We ran transition-state theory on PBEsol with r²SCAN+rVV10's prefactor on a single Ru adatom on the Ta(110) surface whose outermost layer is one-quarter Ge (remark: not checked against measurements; probably depends on the cell's size; the clean slab's structure differs between functionals; the added element's arrangement is assumed) and found that its rate per path of hopping in the easiest direction (25 °C) is 7e-09 s⁻¹, its rate per path of hopping in the easiest direction (100 °C) is 0.00010 s⁻¹, its rate per path of hopping in the easiest direction (250 °C) is 5.7 s⁻¹ and its rate per path of hopping in the easiest direction (400 °C) is 2400 s⁻¹.
When bond cleavage in NH3* yielding NH2* and H* on the (10-15) facet of Ru after preadsorption of 1.8 C5H4Et per nm² (supercell area of 1.69 nm²) is calculated with harmonic transition-state theory on r²SCAN+rVV10//rev-vdW-DF2 (remark: the same calculation in rev-vdW-DF2 missed its lab check on clean surfaces' barriers), the log10 of the forward rate constant in s⁻¹ (200 °C) is 5.6, the log10 of the forward rate constant in s⁻¹ (300 °C) is 6.8, the log10 of the forward rate constant in s⁻¹ (400 °C) is 7.7 and the log10 of the backward rate constant in s⁻¹ (300 °C, per site at unit coverages) is -2.2.
We ran r²SCAN+rVV10 on the reaction Si-H + HCl → Si-Cl + H2 of one molecule with one Si-H bond in a-Si:H with 10 at.% H (H12Si108 model) (representative site, Si–H bond 1.49 Å, attacked Si bound to 2 H and 2 Si, leaving H bound to 1 Si) (remark: a learned potential made the glass; some cells of the glass have a lower form) and found that its zero-point correction to the energy of the molecule beside the bond before it reacts (relative to the free gas and the empty glass) is 0.04 eV, its zero-point correction to the transition-state energy (relative to the free gas and the empty glass) is 0.02 eV and its zero-point correction to the reaction energy (from the free gas and the empty glass, with the by-product removed to the gas) is -0.08 eV.
We ran transition-state theory on RPBE//r²SCAN+rVV10 on the reaction H(g) + F* → HF(g) (abstraction by a radical) at a surface C atom on otherwise H-covered diamond(001)-2×1 (neighbouring C atom carrying H, lateral cell area 1.01 nm²) (remark: r2SCAN+rVV10 missed its lab check on barriers) and found that its log10 of the rate of crossing the barrier in s⁻¹ (from the gas at 1 Torr, per free site, 700 °C) is 1.4, its log10 of the rate of crossing the barrier in s⁻¹ (from the gas at 1 Torr, per free site, 900 °C) is 2.2 and its log10 of the rate of crossing the barrier in s⁻¹ (from the gas at 1 Torr, per free site, 1100 °C) is 2.7.
We ran ωB97X-V on the product complex of the vapor-phase ligand redistribution WH2(O)F2 + AlH3 → WH3(O)F + AlH2F (S = 0) and found that its W-Al distance (additional bond between the two reactants) is 2.94 Å, its W-Al Mayer bond order (additional bond between the two reactants) is 0.20, its W-H distance (additional bond between the two reactants) is 1.87 Å, its W-H Mayer bond order (additional bond between the two reactants) is 0.50, its F-Al distance (additional bond between the two reactants) is 1.78 Å and its F-Al Mayer bond order (additional bond between the two reactants) is 0.68.
When N_O near the SiO2/Si3N4 interface (0.3 Å into the amorphous SiO2 from interface 2, at a site bonded to 2 Si, Fermi level at the VBM of amorphous Si3N4, against N2 molecules and O2 molecules) is calculated with HISS (remark: one site in one model; not checked against measurements), the formation energy (charge +1) is 6.33 eV, the formation energy (charge 0) is 5.48 eV and the formation energy (charge -1) is 6.48 eV.
When iron incorporated on the silicon sublattice in 3C-SiC (F-43m) (3C polytype, charge +1, spin 1/2, about D2d symmetry, nucleus: C with 4 Si at 1.89 Å, 4.74 Å from the atom with the most spin, mean of 8 alike) is calculated with PBEsol on HSE06 geometries (remark: the ground state is unsure; may be spin-contaminated; not a gapped ground state in this method), the isotropic ¹³C hyperfine coupling a is 0.18 MHz, the axial ¹³C hyperfine coupling b (A∥ = a + 2b) is -0.17 MHz and the net spin on the atom (in its Voronoi cell) is -0.002 electrons.
When vacancy-mediated germanium diffusion in Ta2N (P-31m) (substitutional on the Ta site, paired with V_Ta) is calculated with RPBE on r²SCAN geometries (remark: not checked against measurements), the solute-vacancy binding energy (positive if they attract) is 1.05 eV.
When a nitrogen–hydrogen defect pair (N_O–H_i) in β-Ga2O3 (C2/m) (O site with Ga coordination number 3 and average bond distance 1.87 Å, supercell moment 0 μB for charge +2, 1 μB for charge +1, metastable atomic arrangement for charge +1) is calculated with HISS (remark: a lower electronic state was found; one charge is never the lowest (negative U); the pair isn't bound at some charges; such values missed their lab check), the relaxation energy (charge +2, from the geometry of charge +1) is 2.72 eV, the Huang Rhys factor (charge +2, from the geometry of charge +1) is 32, the effective phonon energy (charge +2, along the +2/+1 configuration coordinate) is 87 meV and the effective phonon energy (charge +1, along the +2/+1 configuration coordinate) is 36 meV.
When an O atom (bonded to 1 In and 2 Ga; 2.84 Å from the defect) at interstitial H (charge +1; as a hydroxyl; nearest metals Ga at 2.4 Å, Ga at 2.5 Å, In at 3.0 Å, Ga at 3.2 Å and Ga at 3.3 Å) in amorphous oxide of In and Ga in the atomic ratio 1:2 is calculated with DFT-r2SCAN (remark: such values missed their lab check; a learned potential made the glass; includes a lasting rearrangement of the glass), the quadrupole coupling C_Q of ¹⁷O is 5.50 MHz and the field-gradient asymmetry η is 0.62.
We ran rev-vdW-DF2 on a 6-atom Ag cluster on α-cristobalite SiO2(101) with 2.4 OSiMe3 and 2.4 OH per nm² (lowest form found, unreacted with the surface) (remark: the same calculation in r2SCAN+rVV10 missed its lab check; an atom lies within the surface; may include a change of the surface itself; includes the cost of raising sunken adatoms to the surface; the program warned about an electronic state) and found that its energy to detach one atom as an isolated adatom is 2.03 eV.
When a C dangling bond (backed by three C) with added H near the interface of SiO2 on diamond(111) (0.9 Å into the diamond from interface 1) is calculated with DFT-HSE06 (remark: one site in one model; a lower structure may be missing; not checked against measurements), the passivation reaction energy (negative if exothermic) exchanging atoms with H2 molecules (Fermi level at mid-gap of diamond) is -2.25 eV.
We ran DFT-HSE06 on vanadium incorporated on the niobium sublattice in ferroelectric NbLiO3 and found that its distance from the V atom to its nearest neighbour, O (charge 0) is 1.70 Å, its displacement of the V atom from the lattice site (charge 0) is 0.09 Å, its distance from the V atom to its nearest neighbour, O (charge -1) is 1.71 Å, its displacement of the V atom from the lattice site (charge -1) is 0.07 Å, its distance from the V atom to its nearest neighbour, O (charge -2) is 1.94 Å and its displacement of the V atom from the lattice site (charge -2) is 0.09 Å.
We ran DFT-HSE06 on V_As near the Al0.25Ga0.75As/GaAs(001) interface, with the Al0.25Ga0.75As pseudomorphic (depth 6.4 Å in GaAs from interface 1, 4 Ga nearest neighbours) (remark: one site in one model; a metastable level; this method missed its lab check) and found that its vertical level above valence band of GaAs (charge +1 to 0) is 1.16 eV, its relaxation energy after the vertical transition (charge +1 to 0) is 0.41 eV, its vertical level above valence band of GaAs (charge 0 to +1) is 0.37 eV, its relaxation energy after the vertical transition (charge 0 to +1) is 0.38 eV and its mass-weighted displacement ΔQ between the charge states (+1/0) is 6.3 amu^½ Å.
When the surface reaction SiHCH3_ads → CH3_ads + SiH_ads on Mo5Si3(110), Si termination is calculated with rev-vdW-DF2 (remark: this method missed its lab check), the activation barrier from the adsorbed reactant is 1.53 eV.
We ran rev-vdW-DF2 on AlH(CH3)2 adsorbed on Al-terminated θ-CuAl2(001) precovered with 2.2 Me-amd per nm² (1.83 nm² cell, Me-amd: N,N'-dimethylacetamidinate) (remark: this method missed its lab check on clean surfaces; the layer has a lower arrangement that the search missed; the clean surface's cell may differ in width) and found that its change in adsorption energy from the clean surface (positive if weaker) is -0.48 eV.
We ran DFT-PBEsol on diffusion of the interstitial N in bulk Al3Sc (remark: the same calculation in r2SCAN missed its lab check) and found that its migration barrier is 1.10 eV.
We ran ωB97M-V without VV10//ωB97X-D3(BJ) on gaseous Zr(NMe2)3(OSiH3) (name: tris(dimethylamido)(siloxo)zirconium) and found that its dipole moment is 1.84 D.
When the H/W(110) adlayer (10.5 H/nm²) is calculated with BEEF-vdW on rescaled rev-vdW-DF2 geometries (remark: the same calculation in rev-vdW-DF2 missed its lab check on pure metals), the mean adsorption energy per H atom (H taken from gaseous ½ H2, negative if exothermic) is -0.58 eV.
We ran DFT-PBEsol on monoclinic (P21/c) ZrO2 with C on 3.12% of the anion sites and compensating vacancies on 3.12% of the O sites (stress-free, Zr32C2O60 cell) (remark: not checked against measurements) and found that its shortest edge of the pseudocubic cell is 5.152 Å, its middle edge of the pseudocubic cell is 5.205 Å and its longest edge of the pseudocubic cell is 5.324 Å.
We ran DFT-PBEsol on an isolated Ta adatom at the A-type step (square microfacet) of Hf(0001) (remark: the same calculation in r2SCAN+rVV10 missed its lab check on barriers; functionals disagree on its spin) and found that its hopping barrier on the upper terrace is 0.150 eV, its hopping barrier along the step's foot is 0.849 eV, its barrier for descending the step by a hop, from its upper edge is 1.959 eV, its Ehrlich-Schwoebel barrier by a hop (descent saddle less terrace saddle) is 1.765 eV, its barrier for descending the step by exchange, from its upper edge is 0.275 eV and its Ehrlich-Schwoebel barrier by exchange (descent saddle less terrace saddle) is 0.081 eV.
We ran HSE06 + one-dimensional multiphonon theory on interstitial Al in wurtzite AlN (P63mc) (net spin 1 μB at charge +2 and 0 μB at charge +1) (remark: one charge is never the lowest (negative U); other routes probably dominate; such values missed their lab check badly, and real capture can be far faster) and found that its direct multiphonon capture cross-section at 300 K (electron capture at charge +2) is 1.8e-15 cm², its direct multiphonon capture cross-section at 150 K (electron capture at charge +2) is 2.3e-15 cm², its direct multiphonon capture cross-section at 450 K (electron capture at charge +2) is 2.1e-15 cm², its direct multiphonon capture coefficient at 300 K (electron capture at charge +2) is 3.9e-08 cm³/s and its activation energy of the capture cross-section near 300 K (electron capture at charge +2) is 0.00 eV.
When gaseous HfF(NMe2) (name: (dimethylamido)fluorohafnium) is calculated with binary-encounter-Bethe (BEB) theory on G0W0 levels//ωB97X-D3(BJ) (remark: not checked against measurements), the total electron-impact ionization cross section at 50 eV is 14.5 Å², the total electron-impact ionization cross section at 70 eV is 15.1 Å², the total electron-impact ionization cross section at 100 eV is 14.6 Å², the total electron-impact ionization cross section at 200 eV is 11.6 Å², the total electron-impact ionization cross section at 500 eV is 6.84 Å² and the total electron-impact ionization cross section at 1000 eV is 4.17 Å².
We ran DFT-HSE06 on a bismuth–nitrogen defect pair (Bi_Si–N_i) in Si-I (charge +1, spin 1/2, about Cs symmetry, nucleus: N with 3 Si at 1.73 to 1.76 Å, part of the defect, 1.73 Å from the atom with the most spin) (remark: sensitive to the k-mesh; rough, as it's sensitive to the k-mesh) and found that its isotropic ¹⁴N hyperfine coupling a is 9.54 MHz and its axial ¹⁴N hyperfine coupling b (A∥ = a + 2b) is 1.46 MHz.
When S on P's site next to S on P's site in zinc-blende GaP (F-43m) (charge +1, spin 1/2, about C2v symmetry, nucleus: Ga with 2 P at 2.39 to 2.40 Å and 2 S at 2.53 Å, with the most spin) is calculated with DD-PBE0 on HSE06 geometries (remark: this charge is never the stable one; the isotropic part lacks core polarization), the isotropic ⁶⁹Ga hyperfine coupling a is 3320 MHz and the axial ⁶⁹Ga hyperfine coupling b (A∥ = a + 2b) is 31.2 MHz.
We ran DFT-HSE06 on a carbon–titanium defect pair (C_O–Ti_Hf) in polar orthorhombic HfO2 (Pca21) (charge +1, spin 1/2, on the O site with 3 Hf at a mean 2.10 Å, about C1 symmetry, nucleus: Hf with 7 O at 2.04 to 2.42 Å, 3.23 Å from the atom with the most spin) (remark: this charge is never the stable one; the electron may be partly the host's own) and found that its net spin on the atom (in its Voronoi cell) is 0.007 electrons, its net s spin on the atom (in its PAW sphere) is 0.001 electrons, its net p spin on the atom (in its PAW sphere) is 0.001 electrons and its net d spin on the atom (in its PAW sphere) is 0.004 electrons.
We ran DFT-HSE06 on Sb on Ge's site next to a vacancy of Ge in rutile GeO2 (P42/mnm) (charge -2, spin 1/2, about C1 symmetry, nucleus: O with 3 Ge at 1.88 to 1.93 Å, 2.47 Å from the atom with the most spin) and found that its net p spin on the atom (in its PAW sphere) is 0.065 electrons.
We ran r²SCAN+rVV10//rev-vdW-DF2 on an adlayer of NiCp on Al-terminated NiAl(100) (supercell area of 1.0 nm²) (remark: not checked against measurements) and found that its mean formation energy per adsorbate (1.0 per nm², against Ni(s), CH4(g) and H2(g)) is 4.10 eV, its mean formation energy per adsorbate (2.0 per nm², against Ni(s), CH4(g) and H2(g)) is 4.21 eV, its mean formation energy per adsorbate (3.0 per nm², against Ni(s), CH4(g) and H2(g)) is 4.34 eV and its mean formation energy per adsorbate (4.0 per nm², against Ni(s), CH4(g) and H2(g)) is 4.88 eV.
When a substrate-free (100) slab of 6 cation planes cut from body-centered tetragonal ZnO (space group P42/mnm) (Miller indices referred to a 5.5 × 5.5 × 3.3 Å cell, 2×1 surface cell, 4 H2O adsorbed per 36 Å² cell on each surface) is calculated with r²SCAN on r²SCAN+rVV10 geometries (remark: the same calculation in r2SCAN+rVV10 missed its lab check), the surface energy (mean of both faces, relative to the crystal and free H2O at 0 K) is -0.89 J/m² and the energy change from the bare film (per H2O taken up, negative if favorable) is -0.926 eV.
When a surface Cu atom (bonded to H and 2 O; 0.6 Å below the adsorbate-free surface's top heavy atom) beside reacted SiH4 (split into SiH3 (on Cu and O) and H (on Cu)) on clean Cu2O(111) surface (coverage = 0.81/nm2) is calculated with HSE06 ΔSCF on r²SCAN+rVV10 geometries (remark: its lab check passed, but had no case like this; another termination may be more stable; the surface is metastable, as it has a lower form; includes a rearrangement of the slab; other products may be lower; less sure for a transition metal in a compound), the core-level Cu 2p3/2 binding-energy shift (relative to the substrate's own line) is 0.15 eV.
We ran harmonic transition-state theory on rev-vdW-DF2 on the surface reaction SiH3Cl* → SiH2Cl* + H* on NiSi (111), Ni/Si-terminated, carrying 1.9 EtCp per nm² beforehand (supercell area of 1.54 nm²) (remark: this method missed its lab check on clean surfaces' barriers; an adsorbed state may be short-lived; no saddle, as the path falls straight to the products) and found that its log10 of the forward rate constant in s⁻¹ (200 °C) is 10.8, its log10 of the forward rate constant in s⁻¹ (300 °C) is 11.0 and its log10 of the forward rate constant in s⁻¹ (400 °C) is 11.2.
We ran harmonic transition-state theory on r²SCAN+rVV10//rev-vdW-DF2 on the reaction Ti(N(CH3)2)2Cl* → Ti(N(CH3)2)Cl* + N(CH3)2* on N/Ti-terminated TiN(100) (remark: the same calculation in rev-vdW-DF2 missed its lab check on barriers) and found that its log10 of the forward rate constant in s⁻¹ (200 °C) is -3.1, its log10 of the forward rate constant in s⁻¹ (300 °C) is -0.2, its log10 of the forward rate constant in s⁻¹ (400 °C) is 1.8 and its log10 of the backward rate constant in s⁻¹ (300 °C, per site at unit coverages) is 5.4.